Calculated properties

(0001) Ti3MoGa2 surface (P-3m1) | r2SCAN | vacuum work function: 3.52 eV
Nb3WMo6 (P21/m), (31-1) surface | r2SCAN | vacuum work function: 4.52 eV
(120) Ta4Ga2N surface (Pbam) | r2SCAN | vacuum work function: 4.39 eV
(001) YIrCu surface (Pnma) | r²SCAN+rVV10 | vacuum work function: 3.30 eV
(331) Ta2VOs surface (Fm-3m) | r2SCAN | vacuum work function: 4.23 eV
D019 WIr3 (P63/mmc), (10-13) surface | PBEsol | vacuum work function: 5.00 eV
(11-20) CaPd4Ga6 surface (P-6m2) | r2SCAN | vacuum work function: 4.23 eV
ThFeAl4 (Pmma), (001) surface | r2SCAN | vacuum work function: 3.46 eV
La3N2 (C2/m), (010) surface | r²SCAN+rVV10 | vacuum work function: 2.78 eV
(120) VMnGa5 surface (Cmmm) | r2SCAN | vacuum work function: 4.38 eV
(0001) Ta2NbS6 surface (P-31m) | r²SCAN+rVV10 | vacuum work function: 5.30 eV
(021) Ca2Ni3Si5 surface (Ibam), spin-unpolarized | r2SCAN | vacuum work function: 3.98 eV
(10-10) Nb3AlC2 surface (P63/mmc) | LDA | vacuum work function: 4.22 eV
(0001) Gd2NBr2 surface (P-3m1) | r²SCAN+rVV10 | vacuum work function: 4.35 eV
(310) Co5SiB2 surface (I4/mcm) | r2SCAN | vacuum work function: 4.76 eV
CsCl-type LaCd (Pm-3m), (211) surface | r2SCAN | vacuum work function: 3.02 eV
Pd4Cu5Si (P-1), (-121) surface | r2SCAN | vacuum work function: 4.73 eV
(061) LaAgSi2 surface (Cmcm) | PBEsol | vacuum work function: 3.82 eV
(116) Pt7CdGe2 surface (I4/mmm) | r2SCAN | vacuum work function: 5.16 eV
(310) Ta5Ga3 surface (I4/mcm) | r2SCAN | vacuum work function: 4.19 eV
HfTa2B4 (Immm), (001) surface | r2SCAN | vacuum work function: 4.07 eV
(001) anti-ThCr2Si2-type Gd2BiO2 surface | r²SCAN+rVV10 | vacuum work function: 5.37 eV
(112) YRuAl surface (Pnma) | r²SCAN+rVV10 | vacuum work function: 3.80 eV
Pd5InSe2 (I4/mmm), (001) surface | r²SCAN+rVV10 | vacuum work function: 5.15 eV